Computed values

adsorbed Sn_6 cluster on the clean (001) surface of C54-type TiSi$_2$, lowest-energy structure found, unreacted with the surface by GGA-PBEsol (remark: the same calculation in r2SCAN+rVV10 missed its lab check; rests on an intact structure that is metastable against reacting with the surface; the thin slab distorts; the surface is metastable, as it has a lower form) -> energy required to detach a single atom from the cluster onto the bare surface as an isolated adatom 0.05 eV, splitting energy into 3-atom + 3-atom adsorbed clusters 0.28 eV
Pd_3 on θ-TaN(0001) terminated by 1 ML NH at the next N sites, lowest-energy structure found, unreacted with the surface by r²SCAN+rVV10 (remark: this method missed its lab check; rests on an intact structure that is metastable against reacting with the surface; the program warned about an electronic state; the slab's magnetism may be an artefact; an idealized termination) -> energy required to detach a single atom from the cluster onto the bare surface as an isolated adatom 1.47 eV
Re ad-cluster of 6 atoms on Ag(111), lowest-energy structure found, unreacted with the surface by r²SCAN+rVV10 (remark: this method missed its lab check; rests on an intact structure that is metastable against reacting with the surface) -> energy required to detach a single atom from the cluster onto the bare surface as an isolated adatom 4.23 eV
Nb_4/TiC(100) (clean surface), lowest-energy structure found, unreacted with the surface by RPBE (remark: the same calculation in r2SCAN+rVV10 missed its lab check; rests on an intact structure that is metastable against reacting with the surface; a cluster reacted with the surface in this method; the heaped form may be barely stable, or a saddle) -> energy required to detach a single atom from the cluster onto the bare surface as an isolated adatom 1.49 eV